DFT results

According to HSE06 on r2SCAN geometries, an In atom (with a share of the trapped electrons; neighbours O at 2.12, 2.16, 2.17, 2.20 and 2.47 Å; nearest metal Ga at 2.77 Å; 3.69 Å from the defect) at an O vacancy holding one H (charge -1; as H on metal; the missing O was bonded to 3 In and 1 Ga; nearest metals In at 2.1 Å, Ga at 2.2 Å, In at 2.5 Å, In at 2.7 Å and In at 3.7 Å) in amorphous ternary oxide containing indium and gallium in a mole ratio of 3 to 1 (remark: such values missed their lab check, which had only other elements; a learned potential made the glass; it may ionize in a larger cell; metals trap two of the electrons, and in HSE06 such forms are almost never as stable as charge +1) has a ¹¹⁵In NMR quadrupolar coupling parameter C_Q of 189 MHz and a quadrupolar asymmetry of 0.64. At the r2SCAN+rVV10 level, the etch reaction 1/2 Al2O3(s) + 3 Hacac(g) → Al(acac)3(g) + 1.5 H2O(g) of Al2O3(s) [R-3c] shows an overall ΔE per removed atom of -0.31 eV.